Simulation summary

crystal	case	method	remark	log10 of the reaction rate per free site in s⁻¹ from the gas at 1 Torr and 100 °C	log10 of the reaction rate per free site in s⁻¹ from the gas at 1 Torr and 200 °C	log10 of the reaction rate per free site in s⁻¹ from the gas at 1 Torr and 300 °C	log10 of the reaction rate per free site in s⁻¹ from the gas at 1 Torr and 400 °C	log10(k/s⁻¹) from the adsorbed state at 100 °C	log10(k/s⁻¹) from the adsorbed state at 200 °C
β-Si3N4(0001) bearing 6.0 NH2 groups and 6.0 NH groups per nm²	reaction N-H* + SiH2Cl2 → N-SiH2Cl* + HCl (first ligand exchange), A = 1.50 nm² per surface cell	transition-state theory on HSE06-D3(BJ)//r2SCAN+rVV10	r2SCAN+rVV10 missed its lab check on barriers; the products lie above the transition state; the saddle may be that of another motion	4.1	3.2	2.7	2.3	8.1	9.0